## orthorhombic Mg₃Pt₃Al (space group Cmmm)
DFT-r2SCAN results
DOS(EF): 0.32 per eV per atom

## monoclinic Ni₃Sb₂S₂ (space group C2/m)
DFT-r2SCAN results
DOS(EF): 0.29 per eV per atom